Formula & Space group & Method & Bandwidth of hyperbolic dispersion [eV] & Average interband dielectric loss factor ε″ over the 800–2500 nm band \\
\hline
Ca2Ni3PdP4 & P-4m2, #115 & r²SCAN & 0.00 & 33 \\
Ca3Rh2Pt2Ge4 & Immm, #71 & r²SCAN & 0.00 & 34 \\
Sr2Pd3Ge & R-3m, #166 & r²SCAN & 0.00 & 34 \\
La2RhCu3Ge4 & P-4m2, #115 & r²SCAN & 0.00 & 33 \\
CaLaGa & Cmcm & r²SCAN & 0.00 & 30 \\
Sr3Pt7Sn2 & R-3m, #166 & r²SCAN & 0.00 & 43 \\
CaY3Ru2 & P4/mmm, #123 & r²SCAN & 0.00 & 29 \\
Na6PdAu2 & R-3m, #166 & r²SCAN & 0.00 & 19 \\
PaPuGa6 & P-6m2 & r²SCAN & 0.00 & 49 \\
NiCu5Ga2 & P4/mmm & r²SCAN & 0.00 & 16 \\
In7Bi3 & Cmmm, #65 & r2SCAN+rVV10 & 0.00 & 86 \\
CaY5Pd6 & Immm, #71 & r²SCAN & 0.00 & 11 \\
Y3Zn8In & R3m, #160 & r²SCAN & 0.00 & 59 \\
La2Ag4Zn3 & Fmmm, #69 & r²SCAN & 0.00 & 43 \\
Ca2Ni6SiP & R-3m & r²SCAN & 0.00 & 31 \\
Y6GaSe3S2 & C2/m, #12 & r²SCAN & 0.00 & 9.3 \\